| compound | space group | functional | energy of formation [eV/atom] |
|---|---|---|---|
| tetragonal NiCoScSi3 | I4/mmm | r2SCAN | -0.63 |
| tetragonal Nb9O25As | I-4 | r2SCAN | -2.75 |
| rhombohedral Rh4Sc3Li | R-3m | r2SCAN | -0.87 |
| tetragonal Re3Ni34O40 | I4/mmm | r2SCAN+U | -1.22 |
| rhombohedral HgBaO2 | R-3m | HSE06 | -1.66 |
| orthorhombic Ga4Mg2Si5O18 | Cccm | r2SCAN | -2.70 |
| monoclinic Ga2Ca3Ge4O14 | C2 | r2SCAN | -2.35 |
| NaCu3O2 | Ibam | HSE06 | -0.74 |
| tetragonal Y2O2Te | I4/mmm | r2SCAN | -3.25 |
| trigonal SnAl2Ga3La3O14 | P321 | r2SCANh | -2.94 |
| tetragonal Sn2AgSc | P4/mmm | r2SCAN | -0.32 |
| trigonal TiTeS | P3m1 | r2SCAN+rVV10 | -1.19 |